VRuPt2 (#123) was studied in DFT-r2SCAN, where its log moment slope with log volume equals 4.75 and its hydrostatic bulk modulus equals 265 GPa.
LiCaVF6 (#149) was studied in r²SCAN+U, where its field gradient Vzz (Li) equals -0.029 ×10²¹ V/m², its field gradient's asymmetry (Li) equals 0.00, its quadrupole coupling size (Li) equals 0.028 MHz, its highest NQR line (Li) equals 0.014 MHz, its field gradient Vzz (Ca) equals -1.05 ×10²¹ V/m² and its field gradient's asymmetry (Ca) equals 0.00.
La12Ir6In (#204) was studied in DFT-r2SCAN, where its permittivity at 633 nm (ε1) equals -3.8 and its permittivity at 633 nm (ε2) equals 18.
Within r²SCAN+U, Cs3UI2Cl6 (#12) is found to have a volume of 43.9 Å³ per atom.
Within DFT-r2SCAN, CaNi4SbAs2 (#123) is found to have an absorption of a small sphere in water (400 to 700 nm) of 22 μm²/μm³ and an absorption of a small sphere in water (700 to 1350 nm) of 8.5 μm²/μm³.
Rb3Ho(BO3)2 (P-3m1) was studied in DFT-r2SCAN, where its hole mass (in the ab plane) equals 1.5 m_e.
Within DFT-r2SCAN, Ag5Au3 (#65) is found to have a mean Bader basin volume (Ag) of 16.2 Å³ and a mean Bader basin volume (Au) of 19.3 Å³.
Within r²SCAN+rVV10, C4H16I4N2O2Pb (#14) is found to have a field gradient Vzz (N) of 1.44 ×10²¹ V/m², a field gradient's asymmetry (N) of 0.58, a quadrupole coupling size (N) of 0.710 MHz, a highest NQR line (N) of 0.635 MHz, a field gradient Vzz (Pb) of -13.2 ×10²¹ V/m² and a field gradient's asymmetry (Pb) of 0.17.
Within DFT-r2SCAN, Hf2SnN (#160) is found to have an electrons per atom (filled shells, Hf 5d) of 2.9, a band centre from the Fermi level (filled shells, Hf 5d) of -3.42 eV, an electrons per atom (filled shells, Sn 5s) of 1.3, a band centre from the Fermi level (filled shells, Sn 5s) of -8.29 eV, an electrons per atom (filled shells, Sn 5p) of 2.7 and a band centre from the Fermi level (filled shells, Sn 5p) of -3.96 eV.
Y6NiSe5 (#12) was studied in DFT-r2SCAN, where its resistivity times mean free path along worst axis equals 86.6 ×10⁻¹⁶ Ω m².
Within DFT-r2SCAN, CoSn4 (Ccce) is found to have a resistivity times mean free path along worst axis of 22.4 ×10⁻¹⁶ Ω m².
LiPa2Br11 (#72) was studied in r²SCAN+rVV10, where its mean Bader basin volume (Li) equals 4.7 Å³, its mean Bader basin volume (Pa) equals 19.2 Å³ and its mean Bader basin volume (Br) equals 40.1 Å³.